Computed values

[r²SCAN+rVV10] cubic IrBaAs (P213): average Bader charge of Ba = 1.27 e, average Bader charge of Ir = -0.92 e, average Bader charge of As = -0.36 e
[r2SCAN] monoclinic Zr2MnS4 (C2/m): average Bader charge of Mn = 1.19 e, average Bader charge of Zr = 1.93 e, average Bader charge of S = -1.26 e
[r²SCAN+U] monoclinic Mn2OF2 (C2/c): average Bader charge of Mn = 1.56 e, average Bader charge of O = -1.41 e, average Bader charge of F = -0.86 e
[r2SCAN] monoclinic AlCaH5 (P21/c): average Bader charge of Ca = 1.53 e, average Bader charge of Al = 2.36 e, average Bader charge of H = -0.78 e
[r2SCAN] tetragonal Pt14CrV (P4/mmm): average Bader charge of V = 1.46 e, average Bader charge of Cr = 1.22 e, average Bader charge of Pt = -0.19 e
[r2SCAN] CaTi2Bi2O (P4/mmm): average Bader charge of Ca = 1.43 e, average Bader charge of Ti = 1.35 e, average Bader charge of Bi = -1.36 e, average Bader charge of O = -1.41 e
[r2SCAN] hexagonal PbCuDy (P63mc): average Bader charge of Dy = 1.52 e, average Bader charge of Cu = -0.52 e, average Bader charge of Pb = -1.00 e
[r2SCAN] cubic MnW3 (Pm-3n): average Bader charge of W = -0.05 e, average Bader charge of Mn = 0.15 e
[r2SCAN] tetragonal RhRuScSi2 (I-4m2): average Bader charge of Sc = 1.68 e, average Bader charge of Ru = -1.22 e, average Bader charge of Rh = -1.27 e, average Bader charge of Si = 0.40 e
[r2SCAN] Nb3Ru5 (Cmmm): average Bader charge of Nb = 1.28 e, average Bader charge of Ru = -0.77 e
[r²SCAN+rVV10] monoclinic Ba5Sb2P (C2/c): average Bader charge of Ba = 1.16 e, average Bader charge of Sb = -1.94 e, average Bader charge of P = -1.91 e
[r²SCAN+rVV10] triclinic C10H16O4S2 (P-1): average Bader charge of C = 0.37 e, average Bader charge of H = 0.06 e, average Bader charge of O = -1.19 e, average Bader charge of S = 0.03 e
[r2SCAN] tetragonal AlIn2Hf5 (I4/mmm): average Bader charge of Hf = 0.46 e, average Bader charge of In = -0.78 e, average Bader charge of Al = -0.76 e
[r2SCAN] layered perovskite Ta2LaRbO7: average Bader charge of Rb = 0.90 e, average Bader charge of La = 2.20 e, average Bader charge of Ta = 2.97 e, average Bader charge of O = -1.29 e
[r2SCAN] orthorhombic CuFrF5 (Immm): average Bader charge of Fr = 0.97 e, average Bader charge of Cu = 1.82 e, average Bader charge of F = -0.56 e
[r2SCAN] inverse spinel CuGa2O4 (Imma): average Bader charge of Cu = 1.22 e, average Bader charge of Ga = 1.97 e, average Bader charge of O = -1.29 e
[r2SCAN] tetragonal Al3Ga4ZnLa2 (P-4m2): average Bader charge of La = 1.43 e, average Bader charge of Zn = -0.19 e, average Bader charge of Ga = -1.45 e, average Bader charge of Al = 1.05 e
[r2SCAN] orthorhombic PdNb3Ti4 (Pmmm): average Bader charge of Ti = 0.91 e, average Bader charge of Nb = -0.66 e, average Bader charge of Pd = -1.68 e
[r²SCAN+rVV10] orthorhombic VAgRb2S4 (Fddd): average Bader charge of Rb = 0.83 e, average Bader charge of Ag = 0.36 e, average Bader charge of V = 1.58 e, average Bader charge of S = -0.90 e
[r2SCAN] NaBi2SbO6 (R3): average Bader charge of Na = 0.88 e, average Bader charge of Bi = 1.94 e, average Bader charge of Sb = 2.99 e, average Bader charge of O = -1.29 e
[r²SCAN+U] monoclinic Fe7Ba7F34 (C2/m): average Bader charge of Ba = 1.76 e, average Bader charge of Fe = 2.06 e, average Bader charge of F = -0.79 e
[r2SCAN] ZrCoZn4 (Pmma): average Bader charge of Zr = 1.48 e, average Bader charge of Co = -0.68 e, average Bader charge of Zn = -0.20 e
[r2SCAN] tetragonal Al5Y4Sr (P4/mmm): average Bader charge of Sr = 1.20 e, average Bader charge of Y = 1.36 e, average Bader charge of Al = -1.32 e
[r2SCAN] orthorhombic Cu5CaSi2 (Immm): average Bader charge of Ca = 1.40 e, average Bader charge of Cu = -0.20 e, average Bader charge of Si = -0.19 e